Computed values

According to r2SCAN, Al4NiSrSi2(0001) [R-3m] (NSP calculation) has a work function of 2.17 eV.

According to r2SCAN, Ag3Sc(112) [I4/mmm] has a work function of 4.11 eV.

At the r2SCAN level, Sc6SiS5(131) [C2/m] shows a work function of 2.98 eV.

According to r2SCAN, the (130) surface of Hf3Ge [P42/n] has a work function of 3.69 eV.

At the r2SCAN level, Hf9Mg5N14(171) [C2/m] shows a work function of 2.11 eV.

At the r2SCAN level, BeOs(11-21) [P-6m2] shows a work function of 4.89 eV.

At the r2SCAN level, Ir5Fe(131) [Cmmm] shows a work function of 5.34 eV.

At the r2SCAN level, Al2Co2Fe4TiSi3(11-20) [P-3m1] (NSP calculation) shows a work function of 4.74 eV.

At the r2SCAN level, rock-salt vanadium carbide(100) shows a work function of 4.28 eV. As measured, VC (Fm-3m) has a work function of 3.85 eV (298 K).

At the PBEsol level, the (061) surface of BaCu4Te2 [Cmmm] shows a work function of 3.52 eV.

At the r2SCAN level, Sc4Lu2SiS5(310) [Cmcm] shows a work function of 3.32 eV.

At the r2SCAN level, TaTi2Sc7N10(103) [P-1] shows a work function of 2.25 eV.

At the r2SCAN level, La4Ca3Si4S5(10-14) [R-3m] shows a work function of 2.41 eV.

At the r²SCAN+rVV10 level, InCd(10-11) [P6_3/mmc] shows a work function of 4.09 eV.

At the r2SCAN level, Nd3CaTe4(021) [Cmmm] shows a work function of 3.07 eV.

According to r2SCAN, the (111) surface of Au3Hg [Pm-3m] has a work function of 4.91 eV.

At the r2SCAN level, Nb2CS2(0001) [R-3m] shows a work function of 5.77 eV.

According to r2SCAN, fluorite-type platinum dialuminide(111) has a work function of 4.19 eV.

At the r2SCAN level, alpha-ThSi2-type lanthanum disilicide(105) [I4_1/amd] shows a work function of 3.60 eV.

At the r2SCAN level, NiCoTaB2(112) [I-4m2] (NSP calculation) shows a work function of 4.89 eV.

At the r2SCAN level, Rh3Li2Si5(101) [Ibam] shows a work function of 4.26 eV.

According to r2SCAN, the (10-1) surface of MnPtO4 [P2/m] has a work function of 6.92 eV.

At the r2SCAN level, WV3(210) [Pm-3n] shows a work function of 4.19 eV.

According to r²SCAN+rVV10, the (105) surface of Ta2W3Si10 [I4/mmm] has a work function of 5.12 eV.

At the r²SCAN+rVV10 level, Hf3SrS6(001) [C2/m] shows a work function of 1.76 eV.

At the r2SCAN level, the (110) surface of NbW2GeSi5 [I4mm] shows a work function of 4.19 eV.

At the r2SCAN level, V2TiN3(10-11) [R-3m] shows a work function of 4.00 eV.

According to r2SCAN, the (131) surface of Y2HfN3 [C2/m] has a work function of 1.58 eV.

According to PBEsol, the (101) surface of MgPt2Be2 [P42/mnm] has a work function of 4.50 eV.

According to r2SCAN, Sc4CO3(01-15) [R-3m] has a work function of 2.49 eV.

At the r²SCAN+rVV10 level, the (0001) surface of Pb4Bi3 [P63/m] shows a work function of 3.73 eV.

According to r2SCAN, NiY2S(010) [Cmcm] (NSP calculation) has a work function of 2.80 eV.